First-principles data

Q: What does r2SCAN+rVV10 give for the strontium cerium zirconium arsenide Sr<sub>3</sub>Ce<sub>2</sub>ZrAs<sub>6</sub> (space group C2/m)?
A: The electron effective mass is 14.00 m_e.

Q: What does DFT-r2SCAN give for Br1 I1 Na4 O1 (space group I4mm)?
A: The electron effective mass is 0.33 m_e.